DFT results

r2SCAN+rVV10 gives a neutral vacant S site in nickel phosphorus trisulfide (NiPS₃) in C2/m (S-rich chemical potentials, position 8j, (x, y, z) = (0.25, 0.33, 0.24)) a defect formation energy of 1.46 eV. r2SCAN with HSE06 band edges predicts that a F atom occupying an O lattice site in strontium aluminum niobate (Sr₂AlNbO₆) in Fm3̄m (remark: further charges may be stable) has a transition level above valence band (+1/0) of 3.70 eV and a transition level below conduction band (+1/0) of 0.81 eV. r2SCAN+rVV10 with HSE06 band edges gives an Al atom occupying a Mg lattice site in chalcopyrite SnMgAs₂ a transition level above valence band (+1/0) of 1.28 eV and a transition level below conduction band (+1/0) of 0.01 eV. HSE06 gives the Te self-interstitial in defect chalcopyrite Al₂CdTe₄ (remark: further charges may be stable) a transition level above valence band (+2/0) of 0.66 eV, a transition level below conduction band (+2/0) of 1.91 eV, a transition level above valence band (0/-2) of 2.22 eV and a transition level below conduction band (0/-2) of 0.36 eV.